First-principles data

## Hf3CaSr2O9 [P4/mmm]
HSE03 results
calculated energy band gap: 5.1 eV

## Pb2SSe [P3m1]
PET-OMat-S (machine-learned potential) results
lowest zone-center optical phonon frequency (negative if imaginary): 36.90 cm⁻¹

## WTi [Cmmm], +3.6% shear deformation between [010] and [100]
EAM (force field) results
remark: without LO-TO splitting
top zone-centre optical mode: 285 cm⁻¹

## W3MoO12 [Pmm2]
PET-MAD-S 1.6 (machine-learned potential) results
atomic volume: 14 Å^3/atom

## K2TiWO6 [P4/mmm]
PBEsol results
atomic volume: 12 Å^3/atom

## MnMg2P2O8 [P21/c]
PBE+U results
formation energy from the elements: -2.9 eV per atom

## LaNaCs2Cl6 [Fm-3m], cell parameters taken from Cs2NaInCl6
LAK results
calculated energy band gap: 5.8 eV

## Pt3CoGe4 [Pm], +1.6% (010) biaxial strain
MACE-MPA-0 (machine-learned potential) results
energy difference ΔE with respect to the unstrained lattice: 4.179 meV per atom
mean biaxial stress (tension positive): 2.576 GPa